DFT results

## CoTiSi in P31m, #157, neutral antisite Co on the Si sublattice (next to 6 Co and 3 Ti), 27-atom host supercell
DFT (r2SCAN) results
mean density of states in a window of roughly ±0.4 eV centred on EF: 0.675 states/eV per atom

## Ge₂Si in P3m1, #156, (112̄0) slab, hydrogen-terminated film, 4.0 Å thick
HSE06@PBE results
electron affinity: 2.56 eV